DFT results

Q: What does PBEsol+SOC give for fluorite-type platinum dialuminide(111) (space group Fm3̄m, #225) (13.6 Å slab)?
A: The N(E) within ~0.2 eV of E_F is 0.436 states/eV per atom.